Computed values

compound; space group; case; theory; remark; result
Ta; #229; solute Cr atoms; RPBE on r²SCAN geometries; the same calculation in r2SCAN missed its lab check; equilibrium activation energy for diffusion by the interstitial mechanism, relative to its most stable site 3.43 eV
Hf0.5Zr0.5O2/SiO2 on Si(001); -; "O atom (bonded to 3 Zr at 2.04 to 2.48 Å; 2.4 Å from the defect's centre; 3.7 Å into the amorphous Hf0.5Zr0.5O2 from the SiO2/Hf0.5Zr0.5O2 interface nearest the channel's lower face) at an O vacancy (charge 0; 2.8 Å into the amorphous Hf0.5Zr0.5O2 from the SiO2/Hf0.5Zr0.5O2 interface nearest the channel's lower face) in a stack"; HSE06; one small model of the interface; net charge on O from ground-state IAO population analysis -0.80 e
gas-phase dissociative ionization e⁻ + Sc(OEt)3 → Sc(OEt)2⁺ + OEt + 2 e⁻; -; -; B2GP-PLYP-D3(BJ)//ωB97X-D3(BJ); "not checked against measurements; a structure keeps a stray imaginary mode"; thermochemical threshold at 0 K 10.53 eV
BiSbTe3; #10; interstitial Mn atom, an ordered alloy, with the pure elements as reservoirs; r²SCAN+rVV10 with HSE06 band edges; "an unsure finite-size correction; a lower state may be missing; not checked against measurements"; "defect formation enthalpy with the Fermi energy at midgap -0.22 eV; lowest-formation-energy charge state at midgap 2 e"
amorphous In-Ga-Zn-O (In:Ga:Zn = 1:2:1); -; "O atom (bonded to 1 In and 2 Ga; 3.59 Å from the defect) at an O vacancy (charge +2; the missing O was bonded to 1 In, 1 Ga and 1 Zn; nearest metals Zn at 2.4 Å, Ga at 2.8 Å, In at 2.9 Å, Ga at 3.1 Å and Ga at 3.2 Å)"; LAK on r²SCAN geometries; "such values missed their lab check; a learned potential made the glass; the sign means little, as η is near 1"; C_Q (e²qQ/h) of ¹⁷O -3.54 MHz
the reactant complex of the gas-phase protolysis Ti(NH2)Br3 + NH3 → Ti(NH2)2Br2 + HBr; -; singlet; ωB97M-V//ωB97X-D3(BJ); not checked against measurements; H − H(separated reactants) at 298 K -68.2 kJ mol⁻¹
ferroelectric orthorhombic HfO2; -; pair made of F replacing O and Sc replacing Hf, charge -1, spin 1/2, on the O site with 3 Hf at a mean 2.10 Å, about C1 symmetry, nucleus: Hf with 7 O at 2.05 to 2.23 Å, 3.41 Å from the atom with the most spin; r²SCAN on HSE06 geometries; "this charge is never the stable one; the electron may be partly the host's own"; net spin within the atom's Voronoi cell 0.022 electrons
Si(100)-(2×1), with one H on each dimer atom; -; band of the Si-H stretch of SiH bonded to three Si (3 modes per cell) at the reacting site after the step Si-H* + Hf(OMe)4 → Si-Hf(OMe)3* + MeOH, 1.2 nm² cell; rev-vdW-DF2; the product may have lower forms; harmonic freq. (intensity-weighted avg.) 2057 cm-1
cleavage of the Sn–O bond by H3PO4 in water for the Sn(OH)3-OSn(OH)3 cluster model of SnO2; -; 3 further explicit waters, etchant at 1 mol/L, a path on which the metal first binds the new group; ωB97M-V/SMD//B3LYP-D4; "this method missed its lab check; includes the metal's uptake of water; the metal may hold too few waters; forms with a further bridge, which can be much lower, were left out"; "Gibbs free energy of the reactant complex relative to the separated reactants at 25 °C -79.6 kJ mol⁻¹; Gibbs free energy change from the separated reactants to the bond-intact intermediate bearing a new non-water ligand on the metal center at 25 °C -120.8 kJ mol⁻¹; Gibbs energy of the Sn–O cleavage transition state (TS2) at 25 °C measured from the reactants at infinite separation -71.4 kJ mol⁻¹; Gibbs free energy of the product complex relative to the separated reactants at 25 °C -94.2 kJ mol⁻¹"
an N dangling bond (backed by two Si) with added H near the interface of Si3N4 on the polar faces of Al0.25Ga0.75N; -; 2.6 Å into the amorphous Si3N4 from interface 2, the N face, (000-1), of Al0.25Ga0.75N against Si3N4; r²SCAN; "one site in one model; a lower structure may be missing; the defect moves or rebonds away from this site; not checked against measurements"; binding energy of H referenced to interstitial H (5.7 Å into the amorphous Si3N4), Fermi energy at the CBM of Al0.25Ga0.75N, positive = bound 0.15 eV
wurtzite-phase Al0.67Sc0.33N (0001) layer between two grounded Ti-terminated TiN (111) contacts; -; 8 cation planes thick, ordered alloy with zigzag chains of the rarer cation, rock-salt TiN strained to fit the film, single domain, with Mg in place of all the outermost cations at its top interface, at the bottom electrode; r²SCAN+rVV10; "this method missed its lab check; the electrode is strained by up to 5.6%; an interface reacted; includes any change in the interface's bonding"; "switching-induced shift of the electron injection barrier (P away from minus toward the electrode) -1.21 eV; effective charge-screening length l_eff -0.049 Å"
the reaction CH3OH* + Br* → CH3O* + HBr* on Mo(321) precovered with 6.3 Br per nm²; -; 1.11 nm² cell; RPBE//rev-vdW-DF2; it binds differently on the clean surface; ΔΔE_TS (covered − clean, each vs. gas phase) 1.29 eV
aqueous cleavage of the Si-As bond of SiH2(OH)-AsH2 (a cluster model of arsenic-doped silicon) by water (helped by NH3); -; 3 further explicit waters, etchant at 1 mol/L, an alternative to the lowest path found, associative path; ωB97M-V/SMD//B3LYP-D4; this method missed its lab check; ΔG‡(25 °C, largest rise from reactants or any earlier minimum) 53.8 kJ mol⁻¹
beryllium- and hafnium-codoped wurtzite GaN, with 8.33% and 8.33% of cation sites occupied, respectively; -; stress-free, one quasi-random Ga40Be4Hf4N48 cell, lowest unconstrained path found for polarization reversal in 48 formula units; HSE06 on r²SCAN+rVV10 geometries; -; calculated energy gap (at the transition state) 2.98 eV
aqueous cleavage of the Si-Si bond of Si(OH)3-SiH2CH3 (a cluster model of carbon-doped silicon) by F⁻; -; 3 further explicit waters, etchant at 1 mol/L, an alternative to the lowest path found, associative path; LC-ωPBE-D3(BJ)/SMD//B3LYP-D4; this method missed its lab check; ΔG‡(25 °C, largest rise from reactants or any earlier minimum) 101.7 kJ mol⁻¹
hydroxylated α-Al2O3(1-102), with 4.1 terminal OH and 4.1 bridging OH per nm², after replacing 8.2 OH per nm² by Br; -; removal of one surface atom as AlBr3(g), 1.22 nm² cell; RPBE//r²SCAN+rVV10; "not checked against measurements; a rebuilt layer, which a real surface needn't reach; an upper bound; the starting surface has a lower form"; energy cost of removal at the easiest site found, with any ligands abstracted from the surface 0.68 eV
HfN; Fm-3m; Pd migration by the vacancy mechanism, on Hf's site, paired with a vacancy of Hf; r²SCAN; -; "net Bader charge of the Pd atom in the transition state -0.06 e; local magnetic moment on Pd in the transition state 0 μB; transition-state relaxation volume 5.7 Å^3; closest Pd-N contact in the saddle-point configuration 2.14 Å; closest Pd-Hf contact in the saddle-point configuration 2.70 Å"
hydrolysis of the Zr–O bond in the ZrO2 cluster model Zr(OH)3-OZr(OH)3 by H2O in aqueous solution; -; 2 further explicit waters, in pure water, hydrolysis; ωB97M-V/C-PCM//B3LYP-D4; "this method missed its lab check; includes the metal's uptake of water; the metal may hold too few waters; forms with a further bridge, which can be much lower, were left out"; "Gibbs free energy of the reactant complex relative to the separated reactants at 25 °C -104.1 kJ mol⁻¹; Gibbs free energy of the product complex relative to the separated reactants at 25 °C -39.7 kJ mol⁻¹"
uncoated AlN(10-10) substrate; -; ordered monolayer of the amine C8H19N (R-NH2 → RNH2*, R = octyl); rev-vdW-DF2; "this kind of calculation missed its lab check; at one density or more, protons moved, so the layer isn't quite the equation's product"; surface density that minimises the energy per adsorbed molecule (2.59, 3.24 and 4.32 compared) 2.59 molecules/nm²
amorphous Ga-Zn mixed oxide with a molar Ga-to-Zn ratio of 1:1; -; "Ga atom (bonded to 4 O; 3.80 Å from the defect) at interstitial H (charge +1; as a hydroxyl; nearest metals Zn at 2.3 Å, Zn at 2.4 Å, Zn at 2.4 Å, Zn at 2.6 Å and Ga at 3.6 Å)"; HSE06 on r²SCAN geometries; "such values missed their lab check; a learned potential made the glass; the sign means little, as η is near 1"; C_Q (e²qQ/h) of ⁷¹Ga 13.5 MHz
rutile GeO2; -; pair made of N replacing O and N replacing O, charge +2, C1 symmetry, atom: one of the defect's two N, with 1 N and 2 Ge as neighbours; r²SCAN; -; "Einstein frequency along the stiffest axis (all other atoms fixed) 1213 cm-1; Einstein wavenumber along the intermediate principal axis (all other atoms fixed) 706 cm-1; single-atom vibrational frequency in the softest direction with all other atoms frozen 469 cm-1"
interstitial W in a-C:H (36 at.% H); -; charge +2, Fermi level at mid-gap, mean over cells' lowest sites; r²SCAN; "not checked against measurements; the glass is a bond-switching model; an electronic state is unsure; the glass settled further in some cells"; "E_sol (ref. bulk W) 6.44 eV; formation energy with μ_W set to the energy of an isolated W atom -1.48 eV"
SiH2Cl2 adsorbed on bare diamond(100), with symmetric dimers (2×1); -; coverage 0.99 per nm², reacted: split into SiHCl2 (on C) and H (on C), 1 Si-H bond opened; RPBE-D3//r²SCAN+rVV10; "the same calculation in r2SCAN+rVV10 missed its lab check; other products may be lower"; reactive adsorption energy from the gas (negative if exothermic) -3.77 eV
aqueous reaction Zr(OSiH3)2(OH)-OSiH3 + F⁻ (Zr–O cleavage, Zr silicate cluster model); -; 3 further explicit waters, etchant at 1 mol/L, an alternative to the lowest path found, a path on which the metal first binds the new group; ωB97M-V/C-PCM//B3LYP-D4; "this method missed its lab check; the metal has fewer neighbors than in many solids, so may react far more easily than its film; the metal may hold too few waters; ωB97M-V's barriers on metals are below measured ones; forms with a further bridge, which can be much lower, were left out"; ΔG‡(25 °C, largest rise from reactants or any earlier minimum) 80.0 kJ mol⁻¹
aqueous conversion of [Sn(HSO4)(SO4)(OH)(H2O)3] (octahedral, singlet, ligand bound by 2 sulfuryl O, protonated at sulfuryl O) to [Sn(HSO4)2(OH)2(H2O)2] (octahedral, singlet, ligand bound by 2 sulfuryl O, protonated at sulfuryl O ×2); -; "balanced by liquid water; ligand, in any protonation state: sulfate"; PBE0-D3(BJ)/SMD//B3LYP-D4 with no outer waters; not checked against measurements; standard Gibbs free energy change at 25 °C 9.4 kJ mol⁻¹
amorphous Ga-Zn mixed oxide with a molar Ga-to-Zn ratio of 1:2; -; "Zn atom (bonded to 4 O; 3.79 Å from the defect) at an O vacancy holding two H (charge +2; as one H on metal and a hydroxyl; the missing O was bonded to 2 Ga and 1 Zn; nearest metals Ga at 1.9 Å, Ga at 1.9 Å, Ga at 2.9 Å, Zn at 3.0 Å and Zn at 3.3 Å)"; r²SCAN; "not checked against measurements; a learned potential made the glass; without the cell's charged background, about 0.2 eV higher per unit of positive charge; with the core hole its sign may differ"; "initial-state Zn 1s binding energy relative to the average for zinc in the defect-free film -0.10 eV; initial-state zinc 1s core-electron binding energy minus that of the same atom without the defect 0.09 eV"
second transition state in the aqueous cleavage of the Si-O bond of SiF3-OB(OH)2 (a cluster model of borosilicate glass) by acid hydrolysis with H3O⁺; -; "3 further explicit waters, etchant at 1 mol/L, associative path; at this point: H transfer"; B3LYP-D4/C-PCM; -; "distance between the central Si and the leaving O 1.639 Å; magnitude of the imaginary vibrational frequency 542 cm-1"
Ge(001)-(2×1), bare except at the reaction site; -; "reaction SnH2* → SnH* + H* (decomposition of an adsorbed fragment; the group's H moves to a surface Ge atom that is bonded to its site) bridging neighbouring atoms of two dimers in one row (Ge and Ge), 2.56 nm² cell"; transition-state theory on HSE06-D3(BJ)//r²SCAN+rVV10; "r2SCAN+rVV10 missed its lab check on barriers; a state with two lone dangling bonds may have a lower, spin-polarized form; the surface rearranged as it relaxed"; "common logarithm of the reaction rate constant over the barrier (s⁻¹) at T = 300 °C 6.9; common logarithm of the reaction rate constant over the barrier (s⁻¹) at T = 400 °C 7.7; common logarithm of the reaction rate constant over the barrier (s⁻¹) at T = 500 °C 8.4"
the reaction CHCHCHC* → CCHCHC* + H* on Al/Ru-terminated RuAl(110); -; -; RPBE//rev-vdW-DF2; -; transition-state energy relative to the adsorbed reactant 0.28 eV
parallel bilayer GaS sliding from the AbbA BccB to the AbbA CaaC configuration; -; at -2% biaxial strain, sites lettered from the bottom, anions in capitals; LDA; not checked against measurements; "2D elastic stiffness constant C11 of the monolayer 107.0 N/m; 2D elastic stiffness constant C12 of the monolayer 29.1 N/m"
wet-chemical step in which aqueous OH⁻ breaks the Si-Cl bond on post-halogen-etch silicon (modeled as the cluster Si(SiH3)3-Cl); -; 2 further explicit waters, etchant at 1 mol/L, direct path with no adduct; LC-ωPBE-D3(BJ)/SMD//B3LYP-D4; "this method missed its lab check; rough, as its top isn't a saddle"; "ΔG‡(25 °C, largest rise from reactants or any earlier minimum) 36.9 kJ mol⁻¹; log10(k_Eyring/s⁻¹) per bond at 25 °C with 1 mol/L etchant 6.3"
A-La2O3; -; Cu replacing La, charge -1, spin 1/2, about Cs symmetry, nucleus: La with 7 O at 2.33 to 2.95 Å, 4.01 Å from the atom with the most spin; DD-PBE0 on HSE06 geometries; "hardly checked against measurements for such a metal; the isotropic part lacks core polarization"; "isotropic part of the ¹³⁹La hyperfine tensor 5.84 MHz; b(¹³⁹La) (A∥ = a_iso + 2b) 1.87 MHz"